| Crystal | Space group | System | Functional | Elastic strain energy [meV atom⁻¹] | Shear stress [GPa] |
|---|---|---|---|---|---|
| trigonal BaSi2 | P-3m1 | +4.5% shear strain between [11-20] and [0001] | MACE-MPA-0 (machine-learned potential) | 7.210 | 2.008 |